First-principles data

- Ca2Ni3AlSi4 (space group P-4m2), neutral Si vacancy (site 3 of 3), 30-atom cell, from the pure elements: r²SCAN formation energy 2.0 eV
- Sc4Ga3Si (space group Pmm2), germanium substitutional on silicon, 1 in 4: r2SCAN+SOC near-Fermi-level density of states (DOS, window half-width ≈ 0.4 eV) 0.667 states/eV per atom
- ZrTiPd2Cu2Al2 (space group P-4m2): HISS near-Fermi-level density of states (DOS, window half-width ≈ 0.4 eV) 0.316 states/eV per atom
- ScIn2AlN4 (space group P3m1), zinc substitutional on aluminum, 1 in 4: HSE theoretical maximum bandgap in the neighbourhood of the Fermi energy 1.623 eV, theoretical energy gap between occupied and unoccupied states 0.000 eV, total spin magnetic moment of the cell 1 μB, maximum local spin moment 0.295 μB